Q: What does transition-state theory on optB88-vdW//r²SCAN+rVV10 give for the reaction C6H6N* + H2 → aniline + H* at a full inhibitor layer of aniline (bound by aniline + OH* → C6H6N* + H2O; 2.7 per nm²) on native oxide of molybdenum, modeled as amorphous MoO3 with 4.1 OH per nm² (supercell area 1.46 nm², p_gas = 10 Pa) (remark: r2SCAN+rVV10 missed its lab check on layers' densities and losses; a lower path may exist; a structure isn't fully relaxed; one patch of a glass that a learned potential made)?
A: The log10(net TOF / s⁻¹) at 150 °C, without competing reactions is -19.3, the log10(net TOF / s⁻¹) at 250 °C, without competing reactions is -15.1, the log10(net TOF / s⁻¹) at 350 °C, without competing reactions is -12.2 and the log10(net TOF / s⁻¹) at 450 °C, without competing reactions is -10.2.

Task: estimate the r²SCAN+rVV10 result for the reaction Ru(dmpd)2 → C14H21Ru* + H* (by C-H scission; Ru(dmpd)2 = bis(2,4-dimethylpentadienyl)ruthenium) on bare Cu(111) surface (1.48 nm² supercell).
Answer: d_TS(C–H) of the bond cleaved in the reaction 1.71 Å, lower bound for the imaginary normal-mode frequency of the first-order saddle point 905 1/cm and zero-point energy correction to the transition-state energy relative to the separated reactants -0.23 eV

Task: estimate the RPBE//r²SCAN+rVV10 result for an inhibitor layer of octylphosphonic acid (bound by OctPO3H2 → PC8H18O3* + ½ H2) on TiN(100) (clean surface) (1.78 nm² supercell) (remark: r2SCAN+rVV10 missed its lab check on layers' densities and losses; its electronic state is in doubt).
Answer: mean reaction energy of the molecules added between 0 and 0.6 per nm² -0.97 eV

Q: What does r²SCAN+rVV10 give for the reaction Ru(tmm)(CO)3 → C7H5O3Ru* + H* (by C-H scission; Ru(tmm)(CO)3 = tricarbonyl(trimethylenemethane)ruthenium) at a full inhibitor layer of 1,3-diisopropylimidazol-2-ylidene (bound by IiPr → C9H15N2* + ½ H2; 1.9 per nm²) on bare Ru(0001) surface (1.57 nm² supercell) (remark: the inhibitors move aside, over an unknown barrier)?
A: The d(C–H) of the reacting pair at the TS is 1.55 Å, the d(H–Ru) of the reacting pair at the TS is 1.66 Å and the d(C–Ru) of the reacting pair at the TS is 2.28 Å.

Task: estimate the rev-vdW-DF2//r²SCAN+rVV10 result for the reaction Si-H* + Ge2H6 → Si-GeH3* + GeH4 on H-passivated Si(110) with a single H bonded to every outermost Si atom (1.25 nm² supercell) (remark: r2SCAN+rVV10 missed its lab check on barriers; a lower path may exist).
Answer: activation energy from the adsorbed state 2.31 eV and transition-state level, with the zero of energy at the separated reactants 2.06 eV

Q: What does transition-state theory on ωB97M-V//r²SCAN+rVV10 give for the reaction [C3H4F3S]* + HfCl4 → Cl* + [C3H4F3S]HfCl3 at a full inhibitor layer of CF3C2H4SH (bound by CF3C2H4SH + OH* → C3H4SF3* + H2O; 3.3 per nm²), less one molecule per cell, on amorphous HfO2 surface with an OH density of 6.7 nm⁻² (supercell area 1.19 nm², p_gas = 10 Pa) (remark: not checked against measurements; from a constrained structure, not a true saddle; one patch of a glass that a learned potential made; the constraint may raise the top; the products lie above the transition state; with estimated vibrations)?
A: The lg(k/s⁻¹) for the reaction starting from the adsorbed state, 250 °C is -3.2.

Q: What does r²SCAN+rVV10 give for bis(ethylcyclopentadienyl)ruthenium adsorbed on a full inhibitor layer of (dimethylamino)trimethylsilane (bound by SiMe3(NMe2) + H* → SiC3H9* + C2H7N; 2.8 per nm²), less one molecule per cell, on wurtzite-structure (B4) CoO(0001) with 5.7 bridging OH per nm², standing in for the native oxide of cobalt (1.40 nm² supercell)?
A: The shortest distance from the molecule's C to the surface's H is 2.27 Å, the height of the precursor Ru atom above the topmost heavy atom of the undisturbed layer is 1.4 Å and the net Bader charge of the adsorbed molecule is -0.01 e.

Task: estimate the transition-state theory on optB88-vdW//r²SCAN+rVV10 result for MoO2Cl2 adsorbed on a full inhibitor layer of benzoic acid (bound by PhCOOH + OH* → C7H5O2* + H2O; 3.4 per nm²), less one molecule per cell, on amorphous SiO2 surface with an OH density of 4.1 nm⁻² (supercell area 1.45 nm², p_gas = 10 Pa) (remark: not checked against measurements; one patch of a glass that a learned potential made; the slab has a lower form; with estimated vibrations).
Answer: log10 of the fractional coverage of physisorbed or chemisorbed intact molecules in equilibrium with the gas at 400 °C, not counting reactions -6.4

Task: estimate the optB88-vdW//r²SCAN+rVV10 result for the reaction MoF6 → MoF6* (between the inhibitors) at a full inhibitor layer of 3-hexyne (bound by hexyne → C6H9* + ½ H2; 3.3 per nm²) on bare Mo(110) surface (1.54 nm² supercell) (remark: not checked against measurements).
Answer: ΔE_r for forming the adsorbed products from the non-interacting reactants -1.26 eV

Task: estimate the optB88-vdW//r²SCAN+rVV10 result for the reaction Hf(NMe2)4 → Hf(NMe2)3* + NMe2* (Hf(NMe2)4 = tetrakis(dimethylamido)hafnium) at a full inhibitor layer of butanethiol (bound by BuSH → C4H9S* + ½ H2; 6.1 per nm²), less one molecule per cell, on bare W(110) surface (1.48 nm² supercell) (remark: not checked against measurements; from a constrained structure, not a true saddle; the reference layer relaxed to a lower form).
Answer: transition-state level, with the zero of energy at the separated reactants 4.56 eV, activation energy from the adsorbed state 5.43 eV and inhibitor-induced shift in transition-state energy (inhibited minus uninhibited surface, each at its best site) 7.52 eV

Task: estimate the rev-vdW-DF2//r²SCAN+rVV10 result for the reaction N-H* + Hf(NMe2)4 → N-Hf(NMe2)3* + HNMe2 (Hf(NMe2)4 = tetrakis(dimethylamido)hafnium) on θ-phase TaN(0001) capped by one monolayer of NH in the next N positions (0.89 nm² supercell) (remark: r2SCAN+rVV10 missed its lab check on barriers; crowded by its periodic images; its electronic state is in doubt).
Answer: transition-state level, with the zero of energy at the separated reactants 0.17 eV

Q: What does HSE06-D3(BJ)//r²SCAN+rVV10 give for the reaction Ru(tmm)(CO)3 → Ru(tmm)(CO)2* + CO (Ru(tmm)(CO)3 = tricarbonyl(trimethylenemethane)ruthenium) at a full inhibitor layer of aniline (bound by aniline → aniline*; 0.9 per nm²) on a-Al2O3 with 7.2 F/nm² (1.11 nm² supercell) (remark: not checked against measurements; an unconfirmed saddle; one patch of a glass that a learned potential made; the slab has a lower form)?
A: The transition-state level, with the zero of energy at the separated reactants is 1.13 eV, the activation energy from the adsorbed state is 1.86 eV and the inhibitor-induced shift in transition-state energy (inhibited minus uninhibited surface, each at its best site) is 0.52 eV.

Task: estimate the transition-state theory on HSE06-D3(BJ)//r²SCAN+rVV10 result for the reaction Ru(tmm)(CO)3 → Ru(tmm)(CO)2* + CO (Ru(tmm)(CO)3 = tricarbonyl(trimethylenemethane)ruthenium) at a full inhibitor layer of (dimethylamino)trimethylsilane (bound by SiMe3(NMe2) + H* → SiC3H9* + C2H7N; 2.3 per nm²) on hydroxylated rutile SnO2(110), with 4.7 terminal OH and 4.7 bridging OH per nm² (supercell area 1.29 nm², p_gas = 10 Pa) (remark: not checked against measurements; from a constrained structure, not a true saddle; its electronic state is in doubt; sensitive to the slab's thickness; the final products' energy is unknown; with estimated vibrations).
Answer: log10(net TOF / s⁻¹) at 150 °C, without competing reactions -55.1, log10(net TOF / s⁻¹) at 250 °C, without competing reactions -44.5 and log10(net TOF / s⁻¹) at 350 °C, without competing reactions -37.3

Task: estimate the r²SCAN+rVV10 result for the reaction Hf(NMe2)4 → Hf(NMe2)3* + NMe2* (Hf(NMe2)4 = tetrakis(dimethylamido)hafnium) at a full inhibitor layer of (dimethylamino)trimethylsilane (bound by SiMe3(NMe2) → SiC3H9* + C2H6N*; 1.3 per nm²), less one molecule per cell, on bare C54-TiSi2(001) (1.57 nm² cell) (remark: not checked against measurements; the slab has a lower form).
Answer: activation energy from the adsorbed state 0.58 eV